Relaxed structures from a DFT study of Be on B's site next to O on N's site in BN (F-43m)

They can include metastable forms, forms that only their symmetry keeps from distorting, and reference structures, such as a clean host or a free molecule. Many lattices were held, and may come from another functional. Learned potentials proposed many of the starting structures, and made any amorphous part.

A supercell with the defect (107 B, 1 Be, 107 N and 1 O atoms), relaxed in r2SCAN:
216
Lattice="0 10.8294 0 -10.8294 0 0 0 0 10.8294" pbc="T T T"
B -7.22 0.001 -0.001
B -3.61 0.002 0
B -0.002 0.001 0.002
B -9.027 1.803 0.003
B -1.807 1.805 0
B -7.235 3.61 0
B -0.002 3.607 0.002
B -9.02 5.394 0.005
B -5.414 5.431 0
B -1.806 5.415 -0.001
B -7.199 7.215 0.005
B -3.608 7.222 0.003
B -0.002 7.222 0.003
B -9.027 9.027 0.002
B -5.412 9.027 0.002
B -1.806 9.027 0.002
N -9.93 0.899 0.905
N -6.318 0.901 0.902
N -2.708 0.903 0.902
N -8.125 2.696 0.913
N -4.514 2.709 0.901
N -0.905 2.706 0.904
N -9.939 4.512 0.913
N -6.319 4.514 0.903
N -2.706 4.513 0.902
N -8.121 6.316 0.904
N -4.501 6.32 0.913
N -0.901 6.318 0.901
N -9.927 8.122 0.901
N -6.317 8.134 0.913
N -2.705 8.125 0.905
N -8.123 9.925 0.901
N -4.511 9.93 0.904
N -0.903 9.927 0.904
B -9.025 0 1.805
B -5.414 0.002 1.804
B -1.806 0.001 1.805
B -7.222 1.803 1.807
B -3.611 1.807 1.803
B -0.002 1.804 1.805
B -9.027 3.607 1.807
B -5.418 3.613 1.801
B -1.807 3.61 1.804
B -7.219 5.414 1.802
B -3.608 5.417 1.807
B -0.003 5.412 1.807
B -9.021 7.216 1.803
B -5.411 7.222 1.807
B -1.804 7.221 1.805
B -7.217 9.027 1.807
B -3.609 9.026 1.805
B 0 9.025 1.806
N -8.123 0.899 2.71
N -4.512 0.903 2.707
N -0.903 0.901 2.708
N -9.93 2.705 2.71
N -6.318 2.707 2.708
N -2.708 2.707 2.707
N -8.124 4.512 2.709
N -4.512 4.513 2.708
N -0.905 4.512 2.709
N -9.928 6.317 2.708
N -6.317 6.319 2.708
N -2.704 6.318 2.71
N -8.122 8.123 2.708
N -4.51 8.125 2.71
N -0.901 8.122 2.708
N -9.927 9.926 2.708
N -6.317 9.93 2.709
N -2.707 9.927 2.708
B -7.218 0.001 3.609
B -3.609 0.001 3.609
B 0 0 3.61
B -9.025 1.804 3.61
B -5.414 1.805 3.607
B -1.806 1.805 3.609
B -7.22 3.61 3.609
B -3.61 3.61 3.608
B -0.002 3.608 3.608
B -9.025 5.414 3.606
B -5.415 5.416 3.609
B -1.806 5.413 3.609
B -7.218 7.221 3.606
B -3.609 7.221 3.61
B 0 7.219 3.608
B -9.024 9.025 3.608
B -5.412 9.027 3.608
B -1.805 9.025 3.61
N -9.927 0.901 4.513
N -6.317 0.9 4.509
N -2.706 0.901 4.511
N -8.123 2.708 4.514
N -4.511 2.706 4.509
N -0.902 2.706 4.512
N -9.928 4.512 4.512
N -6.319 4.514 4.514
N -2.705 4.512 4.509
N -8.123 6.318 4.511
N -4.513 6.318 4.513
N -0.903 6.317 4.512
N -9.927 8.122 4.513
N -6.317 8.123 4.512
N -2.706 8.122 4.513
N -8.122 9.927 4.512
N -4.511 9.927 4.512
N -0.902 9.926 4.513
B -9.024 0.002 5.414
B -5.412 0.001 5.412
B -1.805 0 5.414
B -7.217 1.802 5.412
B -3.609 1.804 5.413
B 0 1.804 5.414
B -9.027 3.607 5.412
B -5.412 3.607 5.412
B -1.806 3.608 5.412
B -7.221 5.417 5.412
B -3.607 5.412 5.412
B -0.008 5.411 5.406
B -9.025 7.22 5.405
B -5.412 7.222 5.412
B -1.806 7.219 5.414
B -7.216 9.033 5.406
B -3.609 9.025 5.414
B 0 9.025 5.414
N -8.122 0.902 6.316
N -4.51 0.899 6.314
N -0.901 0.901 6.317
N -9.926 2.708 6.318
N -6.317 2.696 6.305
N -2.704 2.705 6.314
N -8.124 4.522 6.323
N -4.501 4.512 6.305
N -0.903 4.512 6.316
N -9.93 6.317 6.314
N -6.327 6.319 6.323
N -2.707 6.317 6.316
N -8.122 8.125 6.314
N -4.513 8.121 6.317
N -0.902 8.122 6.317
N -9.927 9.926 6.317
N -6.317 9.927 6.315
N -2.706 9.926 6.317
B -7.218 0.004 7.218
B -3.609 -0.001 7.218
B 0 0.002 7.22
B -9.021 1.807 7.223
B -5.411 1.803 7.216
B -1.804 1.804 7.218
B -7.199 3.605 7.224
B -3.608 3.607 7.217
B -0.002 3.607 7.217
B -9.065 5.388 7.179
B -5.41 5.394 7.224
B -1.808 5.413 7.219
B -3.612 7.216 7.223
B -0.009 7.22 7.219
B -7.193 7.26 7.179
B -9.025 9.034 7.219
B -5.412 9.027 7.217
B -1.806 9.024 7.22
N -9.928 0.902 8.122
N -6.316 0.901 8.12
N -2.704 0.899 8.121
N -8.121 2.706 8.123
N -4.501 2.696 8.119
N -0.901 2.708 8.121
N -9.921 4.521 8.12
N -6.274 4.469 8.071
N -2.706 4.511 8.12
N -4.511 6.316 8.123
N -0.904 6.318 8.121
O -8.173 6.368 8.071
N -9.93 8.125 8.122
N -6.327 8.116 8.12
N -2.707 8.123 8.122
N -8.123 9.928 8.121
N -4.513 9.925 8.121
N -0.903 9.927 8.122
B -9.025 0.004 9.025
B -5.415 0.001 9.023
B -1.806 0.001 9.025
B -7.218 1.808 9.025
B -3.608 1.803 9.021
B -0.003 1.802 9.027
B -9.02 3.605 9.045
B -5.414 3.609 9.008
B -1.806 3.61 9.023
B -3.612 5.414 9.025
B -0.003 5.417 9.022
B -5.41 7.215 9.044
B -1.808 7.22 9.026
B -7.221 9.027 9.022
B -3.607 9.027 9.027
B -0.008 9.033 9.028
Be -7.19 5.386 9.053
B -9.065 7.26 9.051
N -8.124 0.901 9.927
N -4.512 0.901 9.926
N -0.905 0.9 9.927
N -9.939 2.696 9.927
N -6.319 2.707 9.925
N -2.706 2.707 9.926
N -4.512 4.514 9.925
N -0.9 4.514 9.925
N -9.921 6.319 9.918
N -2.706 6.318 9.928
N -8.124 8.116 9.917
N -4.501 8.134 9.927
N -0.903 8.123 9.927
N -9.929 9.927 9.927
N -6.319 9.925 9.925
N -2.705 9.93 9.927
N -8.173 4.469 9.97
N -6.274 6.368 9.97
B -5.418 1.809 10.826
B -3.613 3.613 10.826
